First-principles data

crystal  space group  system  functional  remark  result
oxygen vacancy in amorphous In–Ti–O (In:Ti = 5:1)  -  -  r²SCAN  a learned potential made the glass; probably too shallow; leaves out levels buried in the valence band; some of its traps are shallow in r2SCAN, and may ionise in a larger cell  σ(occupied KS defect level) over sites, q = 0 0.34 eV
pristine Cu(110) surface  -  reaction SiH2Cl2 → SiH2Cl* + Cl* (dissociative adsorption), 1.08 nm² cell  rev-vdW-DF2//r2SCAN+rVV10  not checked against measurements  reactant adsorption energy (negative if bound) -0.76 eV; ΔE_rxn from the separated reactants to the product, at the most favourable site found -1.49 eV
β-ZrF4(100)  -  ligand transfer F* + GaCl3 → Cl* + GaFCl2, which hands Cl to a top Zr atom (originally bonded to 6 F), 1.54 nm² cell  r2SCAN+rVV10  -  TS Bader partial charge on the reacting Zr atom 2.84 e; TS Bader partial charge on the reacting F atom -0.75 e; TS Bader partial charge on the reacting Ga atom 1.79 e; TS Bader partial charge on the reacting Cl atom -0.60 e
wurtzite gallium nitride  P63mc, #186  native N interstitial next to Fe at the Ga position, charge +2, spin 2, about C1 symmetry, nucleus: N with 1 N at 1.18 Å, 1 Fe at 2.04 Å and 1 Ga at 2.24 Å, part of the defect, 2.04 Å from the atom with the most spin  PBEsol on HSE06 geometries  may be spin-contaminated  ¹⁴N isotropic hyperfine coupling constant 2.91 MHz; ¹⁴N dipolar HFCC A_dip (A∥ = A_iso + 2A_dip) -0.58 MHz; quadrupolar coupling constant C_Q for nitrogen-14 3.70 MHz; ∫(ρ↑ − ρ↓) dV over the atom's Voronoi cell -0.041 electrons
amorphous Ga-Zn oxide (Ga:Zn = 1:1)  -  Zn atom (bonded to 4 O; 2.69 Å from the defect) at interstitial H (charge -1; as H on metal; nearest metals Zn at 1.7 Å, Zn at 1.8 Å, Zn at 2.3 Å, Zn at 2.4 Å and Zn at 2.7 Å)  LAK on r2SCAN geometries  such values missed their lab check; a learned potential made the glass; usually not the lowest form at this charge; includes a lasting rearrangement of the glass  C_Q(⁶⁷Zn) 13.8 MHz
hafnium carbide  Fm-3m, #225  interstitial Cl, most stable site, Cl takes a site of C and pushes that atom out, Cl next to 6 Hf and 2 C, host C displaced off the lattice sites, Cl taken from HCl with release of H2  r²SCAN  not checked against measurements  energy of solution ΔE_sol (ZPE not included) 5.16 eV; heat of solution with zero-point correction 5.17 eV
the gas-phase protolysis Hf(N(CH3)2)4 + (CH3)2NNH2 → Hf(CH3N(CH3)NH)(N(CH3)2)3 + HN(CH3)2  -  -  ωB97X-D3(BJ)  -  molar reaction entropy Δ_rS at T = 298 K and p = 1 bar -17.1 J/(mol K); ΣZPE(products) − ΣZPE(reactants) 2.3 kJ/mol
conversion of one adsorbed N2H4 to 2 adsorbed NH2 species on the iridium (211) surface precovered by CH2CHCH2 at an areal density of 1.8 per nm²  -  1.09 nm² cell  rev-vdW-DF2  this method missed its lab check on clean surfaces' barriers; any barrier to entering the layer is left out  E_TS relative to the gas-phase reactant -1.35 eV
H interstitial near the amorphous HfO2/amorphous Al2O3 interface  -  5.8 Å into the amorphous HfO2 from interface 1, bonded to 1 O at charge +1, bonded to 3 Hf at charge -1, Fermi level at the VBM of amorphous HfO2, against H2 molecules  r²SCAN  one site in one model; not checked against measurements  formation energy (q = +1) -2.61 eV
luzonite Ga3AlAs4  P-43m, #215  interstitial Mo, an ordered alloy  r2SCAN with HSE06 band edges  a lower state may be missing  zero-phonon line energy E_ZPL for capture of an electron by the defect with charge +1 0.85 eV; reorganisation energy λ for electron capture by a centre of charge +1 0.13 eV; average vibrational quantum for electron capture by a centre of charge +1 28 meV; lower-bound Huang-Rhys factor for capture of an electron by the defect with charge +1 4.6; classical electron capture barrier ΔE_b (initial charge +1) 1.00 eV; emission FWHM at 300 K for electron capture in charge state +1 0.20 eV
Ga-Zn-O in the amorphous phase (Ga:Zn at. ratio 5:1)  -  O atom (bonded to 3 Ga; 3.04 Å from the defect) at interstitial H (charge -1; as H on metal; nearest metals Ga at 1.7 Å, Ga at 1.8 Å, Ga at 2.8 Å, Ga at 3.0 Å and Ga at 3.6 Å)  LAK on r2SCAN geometries  such values missed their lab check; a learned potential made the glass; usually not the lowest form at this charge; includes a lasting rearrangement of the glass  NQCC C_Q for ¹⁷O 4.63 MHz
triniobium aluminide  Pm-3n, #223  freestanding (100) thin film (t = 0.46 nm), 3 atomic layers, both faces Al/Nb-terminated  r²SCAN  this method missed its lab check on elements' work functions; magnetic here, unlike the bulk, perhaps spuriously  WF 4.24 eV